First-principles data

[GGA-PBE] ordered BiBr1.5I1.5 [Cm, #8], atomically thin sheet, layer count 1: conduction-band effective mass = 0.47 m_e
[GGA-PBEsol] AgInGe2O6 [R-3, #148], (11-20) surface, 10.4-Å-thick slab: γ_surf = 0.47 J/m2
[GGA-PBE] Cd3ZnSSe3 [R3m], neutral Cd vacancy, 32-atom cell, from the pure elements: defect formation energy = 3.36 eV
[GGA-PBEsol] Sn3GeO8 [Immm], neutral Sn vacancy (site 2 of 2), 24-atom cell: total spin moment ms of the cell = 3.996 μB, max. atomic spin moment ms = 0.398 μB
[GGA-PBEsol] Ru3Co2NiAl6 [P-3m1], (10-10) surface, 7.1 Å film: γ_surf = 2.87 J/m2
[GGA-PBE] SnSiO4 [P-421m], In substituting for Sn, 1 in 4: computed largest spacing between adjacent energy levels near the Fermi level = 2.019 eV, computed occupied-unoccupied gap = 0.000 eV
[GGA-PBE] WGeSi, (001) thin film, ~12 Å slab cut parallel to {101} of the tetragonal parent structure, with Ti occupying the outermost Ge sites: vacuum work function = 3.05 eV
[GGA-PBE] Mg2Cd4Se3Te3 [P3m1], Sb substituting for Cd (site 2 of 4), 1 in 12 (remark: doubtful: the moment doesn't fit the electron count, so bands are partly filled on this k-mesh): total spin moment ms of the cell = 0.778 μB, max. atomic spin moment ms = 0.201 μB
[r2SCAN+D4+SOC] Sr2Cu6P5 [I4/mmm], (101) surface, 8.1 Å film (remark: doubtful: it includes the strain energy of another functional's geometry): γ_surf = 1.09 J/m2
[r2SCAN+rVV10] AlB2-type molybdenum diboride, (11-20) surface, 10.6-Å-thick slab (remark: doubtful: it includes the strain energy of another functional's geometry): γ_surf = 2.51 J/m2
[GGA-PBE] Rb3TaO8 [I-42m, #121], F-for-O substitution (FO) (site 1 of 2), 1 in every 16 substituted (remark: doubtful: it includes the strain energy of another functional's geometry): substitutional energy = -2.46 eV
[GGA-PBEsol] NaPd3 [I4/mmm, #139]: V/N = 15.3 A^3/atom
[r2SCAN meta-GGA] Mg2Bi3SbO12 [Cmm2]: mass per unit volume = 7.402 g/cm^3, ⟨dNN⟩ = 2.043 Å, unit cell dimension a = 6.772 Å, b-axis lattice constant = 6.795 Å, cell length c = 9.646 Å, mean nearest-neighbour (NN) distance of bismuth for a coordination number of 6 = 2.103 Å
[GGA-PBEsol] tetragonal hafnium(IV) oxide, N-for-O substitution (NO), biaxial ε∥ = -2% on (001), 25% N: unit cell dimension a = 3.481 Å, cell length c = 5.190 Å, mean distance between the dopant and its 2 nearest neighbours = 2.170 Å, relative change in mean atomic volume = 0.190 %
[GGA-PBEsol] L10 TiGa [P4/mmm, #123], (110) surface, 9.8-Å-thick slab: γ_surf = 1.63 J/m2
[GGA-PBEsol] Cu2Sb-type MnAlGe [P4/nmm]: net magnetization = 0.59 Bohr magnetons per atom; vs expt.: saturation moment per atom 0.567 μB (Cu2Sb type)